crystal; space group; theory; remark; result
PdCs₂ClBr₃; Amm2, no. 38; r2SCAN+SOC; -; hole eff. mass (directional harmonic avg.) 3.341 m₀
Al₂MgSe₂S₂; P2, no. 3; r2SCAN+D3(BJ)-ATM; -; "hole eff. mass (directional harmonic avg.) 0.996 m₀; highest zone-center phonon frequency of the computed cell 467.8 cm^-1; ΔE_mix vs. P4̄2m MgAl₂Se₄ and P4̄2m MgAl₂S₄ 3.093 meV atom⁻¹"
YLi₂NaAs₂; P3̄m1, no. 164; PBEsol; doubtful: the gap is so narrow that the bands may be inverted; hole eff. mass (directional harmonic avg.) 0.233 m₀
ZnCaSi₂N₄; I4̄, no. 82; r2SCAN; doubtful; hole eff. mass (directional harmonic avg.) 3.006 m₀
Be₄ZnS₂Se₃; Imm2, no. 44; TASK; doubtful; hole eff. mass (directional harmonic avg.) 0.537 m₀
Zn₂Ge₂P₃Sb; C2, no. 5; PBEsol; -; "hole eff. mass (directional harmonic avg.) 0.153 m₀; G_VRH 43.62 GPa; Young's modulus E in the Hill approximation 109.2 GPa; Poisson's ratio from the Hill-averaged bulk and shear moduli 0.251; vL (polycrystal) 5.270 km s⁻¹"
HfIn₂Br₂I₄; C2/m, no. 12; PBEsol; -; hole eff. mass (directional harmonic avg.) 0.601 m₀
PtZr₂S₃Se₃; P3m1, no. 156; TASK; -; hole eff. mass (directional harmonic avg.) 1.234 m₀
AlGaTeS₂; Cmc2₁, no. 36; r2SCAN+D3(BJ); -; "hole eff. mass (directional harmonic avg.) 0.386 m₀; highest zone-center phonon frequency of the computed cell 369.7 cm^-1"
LiInS₂ (lithium indium sulfide); P4̄m2, no. 115; PBEsol; -; "hole eff. mass (directional harmonic avg.) 0.563 m₀; G_VRH 16.97 GPa; Young's modulus E in the Hill approximation 44.91 GPa; elastic constant C11 85.49 GPa; elastic constant C12 18.98 GPa"
Sr₂Ba₂SbBr₅; Immm, no. 71; EV93; -; hole eff. mass (directional harmonic avg.) 0.722 m₀
In₂GaNaF₆; R3̄m, no. 166; PBEsol; -; "hole eff. mass (directional harmonic avg.) 1.867 m₀; G_VRH 11.94 GPa; Young's modulus E in the Hill approximation 33.11 GPa; Poisson's ratio from the Hill-averaged bulk and shear moduli 0.387; vL (polycrystal) 3.631 km s⁻¹"
K2YSbTe4; P2/m; PBEsol; doubtful; hole eff. mass (directional harmonic avg.) 0.493 m₀
GaAl₃SrBaO₈; P3, no. 143; r2SCAN; doubtful; hole eff. mass (directional harmonic avg.) 2.384 m₀
CdMgSrAs₂O₈; R3, no. 146; AK13; doubtful; hole eff. mass (directional harmonic avg.) 4.838 m₀
LiZn2GaO4; I-42m; PBEsol; -; "hole eff. mass (directional harmonic avg.) 0.770 m₀; G_VRH 42.53 GPa; Young's modulus E in the Hill approximation 113.8 GPa; elastic constant C11 141.4 GPa; elastic constant C12 97.24 GPa"
Cd₃MgSe₃Te; P3m1, no. 156; v2-sregTM; -; hole eff. mass (directional harmonic avg.) 0.323 m₀
Zn₆Cd₂S₅Se₃; P3m1, no. 156; r2SCAN; -; hole eff. mass (directional harmonic avg.) 0.462 m₀
AlSbSiS; P3m1, no. 156; rev-vdW-DF2; doubtful; hole eff. mass (directional harmonic avg.) 0.214 m₀
Sn₃TiS₇Se; R3m, no. 160; PBEsol; -; hole eff. mass (directional harmonic avg.) 0.793 m₀
ZnPbCdMgSe₄; I4̄, no. 82; HLE17; -; hole eff. mass (directional harmonic avg.) 0.863 m₀
TiSrBaS₄; P2₁/m, no. 11; EV93; doubtful; hole eff. mass (directional harmonic avg.) 1.117 m₀
Mg₂Na₂PAs; P4mm, no. 99; HSE06; doubtful; hole eff. mass (directional harmonic avg.) 0.384 m₀
HfZnN₂; I4̄2d, no. 122; r2SCAN; doubtful; hole eff. mass (directional harmonic avg.) 1.375 m₀